{"formula": "CsKGe₂Br₆", "sg": "Pm, #6", "case": "under uniaxial strain of -1% in the [100] direction", "xc": "r2SCAN", "unit-cell parameter a [Å]": 6.137, "lattice constant b [Å]": 7.524, "lattice parameter c [Å]": 8.216, "crystallographic density Dx [g/cc]": 3.636, "⟨dNN⟩ [Å]": 2.699, "shortest Ge–neighbor distance in the first coordination shell [Å]": 2.479}